{"formula": "Ag₂HgSiS₄(230) slab", "sg": "No. 31", "xc": "r2SCAN+rVV10", "remark": "perhaps lowered by a distortion", "γ_surf [J m-2]": 0.38}